Computed values

compound	case	theory	remark	result
substitutional N at the O site in amorphous InGaZnO4 quenched at 3 K/ps	O site, original bond lengths 1.85 Å (Ga) and 2.03, 2.07, 2.09 Å (Zn)	HISS	a learned potential made the glass; not checked against measurements, and a related check on crystals missed; a single hole may be bound too weakly; one site in one model; includes a lasting rearrangement of the glass	effective correlation energy U -0.04 eV
interstitial C atom close to the interface between SiO2 and 4H-SiC(1-100)	3.9 Å into the 4H-SiC from interface 1, bonded to 1 C + 2 Si at charge +2, bonded to 1 C + 3 Si at charge -2	HSE06	one site in one model; this method missed its lab check	effective correlation energy U (negative for negative-U behavior), charge state +1 0.57 eV; effective correlation energy U (negative for negative-U behavior), charge state 0 1.12 eV; effective correlation energy U (negative for negative-U behavior), charge state -1 0.38 eV
N on O's site in amorphous In-Ga-Zn oxide (In:Ga:Zn = 2:3:1)	at an O site originally bonded to Ga at 1.83 Å, In at 2.01 Å, In at 2.33 Å	DD-PBE0	a learned potential made the glass; not checked against measurements, and a related check on crystals missed; a single hole may be bound too weakly; one site in one model	effective correlation energy U 0.37 eV
an interstitial O2 molecule in amorphous In-Ga-Zn oxide (In:Ga:Zn = 2:1:1)	at a site beside a void where it rests at charge 0 as a triplet O2 molecule, with O bonded to In at 2.61 Å, and O bonded to Zn at 2.30 Å	HSE06 (relaxed in HSE06)	a learned potential made the glass; not checked against measurements, and a related check on crystals missed; one site in one model; includes a lasting rearrangement of the glass	effective correlation energy U 0.35 eV
O-site N dopant in a-In2O3	4-fold O site, pre-defect In–O distances 2.09/2.14/2.21/2.27 Å	r²SCAN	a learned potential made the glass; not checked against measurements, and a related check on crystals missed; a single hole may be bound too weakly; one site in one model	effective correlation energy U -0.37 eV
interface between SiO2 and Si(110)	Si dangling bond (backed by three Si, a centre of the Pb family) near the interface, Si side of interface 2, d = 0.8 Å	HSE06	one site in one model; this method failed its lab check	effective correlation energy U (negative for negative-U behavior), charge state 0 0.97 eV
O2_i molecule in a-In-Ga-Zn-O at an In:Ga:Zn atomic ratio of 3:1:1	at the edge of a void, where it stays an S = 1 O2 molecule at net charge 0, neither O attached to a metal atom	r²SCAN	a learned potential made the glass; not checked against measurements, and a related check on crystals missed; one site in one model; in a larger cell the conduction band may take its electrons	effective correlation energy U -0.03 eV